Calculated properties

Sr2HfZrO6 [#225] / r2SCAN+SOC / r2SCAN Eg w/ SOC 4.06 eV
Co(OH)2 [#12] / r2SCAN+U+rVV10 / theoretical smallest valence-to-conduction band separation at the same k-point 2.97 eV
Tl3Pr2DyTe6 [C2/m] / r2SCAN+rVV10 / m* of holes at 2° from the normal to (001) 0.19 m₀ / hole effective mass perpendicular to that direction 0.25 m₀
KTbHgBr6 [#163] / r2SCAN+rVV10 / ΔHf -1.55 eV/atom
Tl3LaSb2Te6 [#12] / r2SCAN+rVV10 / Vzz at the La nucleus 3.31 ×10²¹ V/m² / EFG asymmetry parameter η at the La site 0.54 / La NQCC (absolute value) 16.5 MHz / highest ν_NQR(La) 3.43 MHz / Vzz at the Sb nucleus -3.01 ×10²¹ V/m² / EFG asymmetry parameter η at the Sb site 0.28
Mg3Al2Se6 [#146] / r2SCAN+rVV10 shifted to the HSE06 gap / long-wavelength refractive index 2.19 / electronic dielectric constant 4.79 / RI at 589 nm 2.28 / birefringence in the long-wavelength limit 0.013 / birefringence Δn at 589 nm 0.015 / constringence 17
Cr3C2 [R-3c] / r2SCAN / electronic density of states at the Fermi level N(EF) 0.57 per eV per atom
SrSn3 [#166] / r2SCAN / G-modulus 13.6 GPa / modulus of elasticity in tension 35.2 GPa / Poisson's ratio σ 0.29 / ρ_calc 6.21 g/cm3 / bulk modulus 25.5 GPa / universal elastic anisotropy index 2.1
Ti4WC4N [R-3m] / r2SCAN / Ti 3d partial density of states at the Fermi level per eV per Ti atom 0.48 / W 5d partial density of states at the Fermi level per eV per W atom 0.56 / C 2p partial density of states at the Fermi level per eV per C atom 0.15 / N 2p partial density of states at the Fermi level per eV per N atom 0.097
Ca4Pt3Cu [Pmm2] / r2SCAN / unscreened free-electron (Drude) plasma energy 3.51 eV / unscreened plasma energy (minimum over polarisation directions) 2.64 eV / energy of the lowest plasmon mode 7.36 eV / solar absorptance at zero transmittance 50 % / light transmittance τv of a 10 nm layer 31 % / width of the photon-energy range with hyperbolic dispersion 0.00 eV
LuNi2SiH [#63] / r2SCAN / mean atomic volume 12.0 A^3/atom
CdAs2 [Pna21] / r2SCAN+rVV10 shifted to the HSE06 gap / theoretical energy difference ΔE (absorption onset minus band gap) 0.10 eV / direct optical absorption onset E_onset at 10 μm⁻¹ 2.04 eV / linear absorption coefficient (direct transitions, 589 nm) 12 per μm / limiting efficiency of a 0.5-micrometre-thick solar cell based on the direct absorption spectrum 26.4 %